Computed values

At the r2SCAN level, SrMgYWO6 in Cm (remark: without LO-TO splitting) shows a top optical phonon of 782 cm-1.